First-principles data

r2SCAN+U+rVV10 gives Ba3VO5 (space group I4/mcm) a theoretical smallest valence-to-conduction band separation at the same k-point of 1.06 eV.